## Ti₂Ni₂AlP [R3m]
DFT-LDA results
directional harmonic mean hole mass ⟨1/mh*⟩⁻¹: 0.615 m_0

## α-caesium antimony chloride [P321], at 6 GPa
revPBE+D3(BJ) results
directional harmonic mean hole mass ⟨1/mh*⟩⁻¹: 0.819 m_0

## SnSiO4 [F-43m], at 2 GPa
RPBE results
remark: doubtful
directional harmonic mean hole mass ⟨1/mh*⟩⁻¹: 2.574 m_0

## YScGa₂O₆ [P2₁/c], -3% (001) biaxial strain
DFT (PBEsol) results
directional harmonic mean hole mass ⟨1/mh*⟩⁻¹: 1.202 m_0
E_strain: 18.45 meV per atom
mean biaxial stress (tension positive): -8.056 GPa